Simulation summary

Compound & System & Theory & Remark & Thermodynamic energy threshold E$_{thr}$ at 0 K [eV] \\
\hline
gas-phase dissociative electron attachment e⁻ + PMe2(tBu) → PMe(tBu)⁻ + CH3 & - & PBE0-D3(BJ)//ωB97X-D3(BJ) & not checked against measurements & 2.35 \\
gas-phase ion-pair formation e⁻ + ZrH(iPr)3 → ZrH(iPr)2⁺ (rearranged) + iPr⁻ + e⁻ & - & r2SCAN-D4//ωB97X-D3(BJ) & not checked against measurements & 8.12 \\
gas-phase dissociative electron attachment e⁻ + Pt(CO)3(NMe3) → Pt(CO)2(NMe3)⁻ (as loosely held pieces) + CO & - & PBE0-D3(BJ)//ωB97X-D3(BJ) & not checked against measurements & 0.20 \\
gas-phase dissociative electron attachment e⁻ + NbF4(OtBu) → NbF3(OtBu)⁻ + F & - & B2GP-PLYP-D3(BJ)//ωB97X-D3(BJ) & not checked against measurements & 4.32 \\
gas-phase dissociative ionization e⁻ + MnCp(CO)2(OH2) → MnCp(CO)2⁺ + H2O + 2 e⁻ & - & ωB97M-V//ωB97X-D3(BJ) & not checked against measurements; a ground state's spin is unsure & 7.09 \\
the gas-phase dissociative electron attachment e⁻ + PtMe3(NH2) → PtMe2(NH2)⁻ + CH3 & - & r2SCAN-D4//ωB97X-D3(BJ) & not checked against measurements & 0.00 \\
gas-phase ion-pair formation e⁻ + As(NH2)(NHtBu)2 → As(NH2)(NHtBu)⁻ + NHtBu⁺ (rearranged) + e⁻ & - & r2SCAN-D4//ωB97X-D3(BJ) & not checked against measurements & 6.89 \\
gas-phase dissociative electron attachment e⁻ + Hf(NiPr2)(OMe)3 → Hf(OMe)3⁻ + NiPr2 & - & r2SCAN-D4//ωB97X-D3(BJ) & not checked against measurements & 3.48 \\
gas-phase dissociative ionization e⁻ + Hf(NH2)3(NMe2) → Hf(NH2)3 + NMe2⁺ (rearranged) + 2 e⁻ & - & PBE0-D3(BJ)//ωB97X-D3(BJ) & not checked against measurements & 9.76 \\
gas-phase ion-pair formation e⁻ + SeCl(NEt2) → Se(NEt2)⁺ + Cl⁻ + e⁻ & - & ωB97M-V//ωB97X-D3(BJ) & not checked against measurements & 6.48 \\
gas-phase ion-pair formation e⁻ + Rh(iPr-amd)(C2H4) → Rh(iPr-amd)⁻ + C2H4⁺ + e⁻ & iPr-amd: N,N'-diisopropylacetamidinato & B2GP-PLYP-D3(BJ)//ωB97X-D3(BJ) & not checked against measurements; a ground state's spin is unsure & 12.06 \\
gas-phase dissociative electron attachment e⁻ + MoCl5(thf) → MoCl4(thf)⁻ + Cl & thf: tetrahydrofuran & ωB97M-V//ωB97X-D3(BJ) & not checked against measurements; far from the other functionals & -1.14 \\
gas-phase dissociative ionization e⁻ + Mo(NtBu)(NMe2) → Mo(NtBu) + NMe2⁺ (rearranged) + 2 e⁻ & - & PBE0-D3(BJ)//ωB97X-D3(BJ) & not checked against measurements; a ground state's spin is unsure & 9.60 \\
gas-phase dissociative electron attachment e⁻ + VCp(OH) → VCp + OH⁻ & - & r2SCAN-D4//ωB97X-D3(BJ) & not checked against measurements & 3.79 \\
gas-phase ion-pair formation e⁻ + Co(CO)2(NO)(NCMe) → Co(CO)2(NCMe)⁺ (rearranged) + NO⁻ + e⁻ & NCMe: acetonitrile & r2SCAN-D4//ωB97X-D3(BJ) & not checked against measurements & 8.41 \\
gas-phase dissociative ionization e⁻ + ZrCl2(NMe2) → ZrCl2 + NMe2⁺ (rearranged) + 2 e⁻ & - & PBE0-D3(BJ)//ωB97X-D3(BJ) & not checked against measurements & 9.91 \\
gas-phase dissociative ionization e⁻ + FeCp(NH2) → FeCp⁺ + NH2 + 2 e⁻ & - & CCSD(T)//ωB97X-D3(BJ) & not checked against measurements & 10.40 \\
gas-phase ion-pair formation e⁻ + S(NMe2)2 → S(NMe2)⁻ + NMe2⁺ (rearranged) + e⁻ & - & r2SCAN-D4//ωB97X-D3(BJ) & not checked against measurements & 6.72 \\
the gas-phase dissociative ionization e⁻ + Cu(NMe2) → Cu + NMe2⁺ (rearranged) + 2 e⁻ & - & ωB97M-V//ωB97X-D3(BJ) & not checked against measurements & 7.62 \\
the gas-phase dissociative electron attachment e⁻ + CoCp(py) → Co(py) + Cp⁻ & py: pyridine & PBE0-D3(BJ)//ωB97X-D3(BJ) & not checked against measurements & 1.80 \\
gas-phase dissociative electron attachment e⁻ + Ti(vinyl)(NMe2)3 → Ti(NMe2)3 + C2H3⁻ & - & PBE0-D3(BJ)//ωB97X-D3(BJ) & not checked against measurements & 2.54 \\
the gas-phase dissociative electron attachment e⁻ + InF3(SMe2) → InF3⁻ + Me2S & - & CCSD(T)//ωB97X-D3(BJ) & not checked against measurements & -1.15 \\
the gas-phase dissociative ionization e⁻ + Mg(OH)(acac) → Mg(acac) + OH⁺ + 2 e⁻ & acac: acetylacetonato & CCSD(T)//ωB97X-D3(BJ) & not checked against measurements & 17.88 \\
gas-phase dissociative electron attachment e⁻ + ScCl2(OtBu) → ScCl2⁻ + OtBu & - & ωB97M-V//ωB97X-D3(BJ) & not checked against measurements; unsure, as CCSD(T) disagrees & 3.55 \\